Simulation summary

ordered Mg0.25Cd0.75S [P3m1, trigonal] by DD-r2SCANH -> theoretical band gap 3.20 eV
In3Al2P2Bi3 [R3m, rhombohedral], lattice parameters set to In3Al2P2Sb3 values by r²SCAN (remark: without LO-TO splitting) -> top optical phonon 330 cm-1
Tl2Ga2Se3Te [R3m] by LDA -> volume 27.8 Å³/atom
lithium thioantimonate (Li3SbS4) [P-43m, cubic], -0.5% equibiaxial strain in (001) by GGA-PBEsol -> theoretical smallest direct gap 1.206 eV
L10 AuCu [P4/mmm], -2.4% uniaxial strain along [001], other dimensions held by revTPSS (remark: doubtful: the k-mesh, or the interpolation on it, may be too coarse) -> energy relative to the unstrained cell 7.897 meV/atom, uniaxial stress, positive in tension -5.042 GPa
GaRhSr [P4/nmm, tetragonal] by MACE-MPA-0 (machine-learned potential) -> shear modulus (Hill average) 21.64 GPa, Young's modulus (Hill average) 52.30 GPa, elastic constant C11 78.03 GPa, elastic constant C12 22.45 GPa, elastic constant C13 16.60 GPa, elastic constant C33 30.94 GPa
HfS2BrCl [P1, triclinic] by PET-MAD-S 1.6+D3(BJ) (machine-learned potential) -> volume 24.8 Å³/atom
bcc sulphur hexafluoride, pressurized to 2 GPa by HSE06+D3 -> lowest optical phonon at the zone centre (negative if imaginary) -56.65 cm⁻¹